First-principles data

We ran r2SCAN with HSE06 band edges on the point defect Bi<sub>Ga</sub> in wurtzite GaN [P6<sub>3</sub>mc] (remark: further charges may be stable) and found that its unpaired electrons (charge +2) is 0.00, its unpaired electrons (charge +1) is 1 and its unpaired electrons (charge 0) is 0.00. We ran r2SCAN meta-GGA on GdPtGe [Pnma] and found that its magnetic moment is 0.00 μB/atom. When interstitial H in AgCoO2 [P63/mmc] is calculated with r2SCAN with HSE06 band edges (remark: further charges may be stable), the unpaired electrons (charge +1) is 0.00 and the unpaired electrons (charge 0) is 1. We ran r2SCAN meta-GGA on the (111) surface of Heusler ScPd2In [Fm-3m] (ending in half a plane of In over Pd) and found that its work function is 4.43 eV. When the (33-1) surface of ZnBe2Se3 [Cc] (ending in Se over ZnBe2Se2 and, on the other side, ending in ZnBe2Se2 over Se) is calculated with r2SCAN meta-GGA, the mean surface energy is 0.50 J/m², the empty surface states below conduction bottom is 0.28 eV and the mean tensile surface stress averaged over directions is 0.4 N/m. When a (100)-oriented Sr<sub>2</sub>P<sub>4</sub>O<sub>12</sub>·6H<sub>2</sub>O surface [P-1] (outermost layer Sr, subsurface O, from the bulk band edges) is calculated with r2SCAN meta-GGA, the electron affinity is 0.92 eV. When the (10-10) surface of Sc6NiTe2 [P-62m] (ending in Sc over Te) is calculated with r2SCAN meta-GGA, the tensile surface stress averaged over directions is -0.4 N/m. We ran r2SCAN meta-GGA on a (001)-oriented LiBa<sub>3</sub>Ru<sub>2</sub>O<sub>9</sub> surface [Cmcm] (outermost layer a half-occupied layer of Li, subsurface BaO<sub>3</sub>, from the bulk band edges) and found that its ionization potential is 4.21 eV.